DFT results

According to GGA-PBEsol, a neutral Ni-on-Co antisite (Ni_Co) in Zr-Co-Ni-Zn compound ZrCoNiZn (F-43m) (32-atom supercell) has a density of electronic states g(E) within roughly 0.4 eV on either side of the Fermi level of 0.738 states/eV per atom and a spin polarization near the Fermi level of 3.91 %. According to r²SCAN, cubic perovskite BaNbO3 (Pm-3m) has an a-axis length of 4.100 Å. Experimentally, BaNbO3 (Pm-3m) has a = 4.093 Å (perovskite, second of two samples, powder diffraction). According to M06-2X, the cesium calcium iodide Cs2CaI4 (I4/mmm) has a calculated band gap of 6.5 eV. At the BEEF-vdW level, the strontium palladium copper antimonide Sr2Pd3CuSb4 (P-4m2) shows a density of electronic states g(E) within roughly 0.4 eV on either side of the Fermi level of 0.397 states/eV per atom. According to r²SCAN, a neutral missing Pt atom (V_Pt) (site 3 of 3) in Co-Pt compound Co3Pt5 (Cmmm) (32-atom supercell) has a largest local magnetic moment (spin contribution) of 2.294 μB. According to HSE, the Mg-Ir-Zn compound Mg2IrZn2 (C2/c) has a density of electronic states g(E) within roughly 0.4 eV on either side of the Fermi level of 0.279 states/eV per atom. At the r²SCAN level, Rh-site Au (Au_Rh) in Hf-Rh-Zn compound HfRh2Zn (Fm-3m) (1 of 16 replaced) shows an a-axis length of 6.248 Å, an average of the 8 shortest interatomic distances from the doping site of 2.751 Å and a ΔV_atom/V_atom of 1.016 %. According to GGA-PBEsol, a neutral missing Fe atom (V_Fe) (site 2 of 3) in Fe-Co compound Fe3Co (P4/nmm) (32-site supercell, μ_Co at the Co-rich limit) has a defect formation enthalpy ΔH_f of 2.1 eV. According to HSE, N-site C (C_N) (site 3 of 5) in AlAsGa5N5 (Cm) (1 of 15 replaced) (remark: doubtful) has a substitution energy E_sub of 1.6 eV. At the r²SCAN level, C-site Si (Si_C) (next to 1 Al and 3 W) in tungsten aluminum carbide WAlC2 (P3m1) (1 of 18 replaced) shows a density of electronic states g(E) within roughly 0.4 eV on either side of the Fermi level of 0.294 states/eV per atom. At the GGA-PBEsol level, B4CO4 (I-4) shows a Θ_D (elastic) of 1427 K. At the r²SCAN level, a neutral missing Sr atom (V_Sr) (8-fold site) in strontium iridium oxide Sr3IrO6 (P21/c) (40-atom supercell) (remark: not the ground state) shows a net spin magnetisation per cell of 10 μB and a largest local magnetic moment (spin contribution) of 1.295 μB.